{"formula": "BiSbSeTe2", "case": "sheet", "xc": "MACE-MPA-0+D3(BJ) (machine-learned potential)", "formation energy [eV/atom]": -0.2}
{"formula": "As₅Bi₃O₁₂", "sg": "P1, no. 1", "xc": "SevenNet-0+D3(BJ) (machine-learned potential)", "shear modulus (Hill average) [GPa]": 8.92, "Young's modulus (Hill average) [GPa]": 23.44, "Poisson's ratio (Hill average)": 0.314}
{"formula": "CaF2-type nickel disilicide", "xc": "LDA", "lattice constant a [Å]": 5.362, "density [g/cm³]": 4.948, "mean distance to the nearest neighbour [Å]": 2.322, "shortest distance from Ni to its first shell of neighbours [Å]": 2.322, "longest distance from Ni to its first shell of neighbours [Å]": 2.322, "expt.": "a = 5.39 Å (fluorite), density = 4.84 g/cm³ (C1 (CaF2 type))"}
{"formula": "AsIn₃P₂", "sg": "C222₁, no. 20", "xc": "GFN1-xTB (tight binding)", "bulk modulus [GPa]": 62}
{"formula": "CuO₂Zn", "sg": "Cm, no. 8", "case": "pressurized to 12 GPa", "xc": "PBE", "density of states within about 0.2 eV of the Fermi level [states/eV per atom]": 0.671}
{"formula": "ordered GeS₀.₅Te₀.₅", "sg": "Pm, no. 6", "xc": "MACE-MPA-0 (machine-learned potential)", "volume [Å³/atom]": 25}
{"formula": "ordered W₀.₅Mo₀.₅Se₀.₂₅Te₁.₇₅", "sg": "Pm, no. 6", "xc": "LDA", "density of states within about 0.4 eV of the Fermi level [states/eV per atom]": 0.334}
{"formula": "Ca₃S₄V", "sg": "Pm3̄m, no. 221", "xc": "PBEsol", "net magnetic moment [μB/atom]": 0.0}
{"formula": "HfO₆RuSr₂", "sg": "P4/mbm, no. 127", "xc": "r2SCAN", "density of states within about 0.4 eV of the Fermi level [states/eV per atom]": 0.372}
{"formula": "ordered Ge₀.₅Si₀.₅O₂", "sg": "P2₁, no. 4", "xc": "PET-OMat-S (machine-learned potential)", "volume [Å³/atom]": 16}
{"formula": "HfPt₃Se₈", "case": "nanosheet, biaxially strained in plane by +0.8%", "xc": "PBEsol", "energy relative to the unstrained cell [meV/atom]": 0.957, "mean in-plane stress, positive in tension [N/m]": 0.616}
{"formula": "Au₂CoInSn", "sg": "P3m1, no. 156", "xc": "MS2", "remark": "doubtful: it includes the strain energy of another functional's geometry", "formation energy [eV/atom]": 0.0}
{"formula": "ordered In₀.₅Al₀.₅As₀.₇₅P₀.₂₅", "sg": "Fmm2, no. 42", "xc": "PET-OMat-S (machine-learned potential)", "volume [Å³/atom]": 26}
{"formula": "ordered Sn₀.₃₇₅Si₀.₁₂₅Ge₀.₅", "sg": "Cm, no. 8", "case": "under biaxial strain of -0.5% in the (001) plane", "xc": "WC", "energy relative to the unstrained cell [meV/atom]": 0.435, "mean in-plane stress, positive in tension [GPa]": -0.516}
{"formula": "Ni2CuInSb", "sg": "P3m1", "xc": "MACE-MPA-0 (machine-learned potential)", "shear modulus (Hill average) [GPa]": 45.27, "Young's modulus (Hill average) [GPa]": 118.6, "elastic constant C11 [GPa]": 170.8, "elastic constant C12 [GPa]": 92.89, "elastic constant C13 [GPa]": 51.88, "elastic constant C33 [GPa]": 199.7}
{"formula": "Co₇Ni", "sg": "Pmm2, no. 25", "xc": "PET-OMat-S (machine-learned potential)", "volume [Å³/atom]": 11}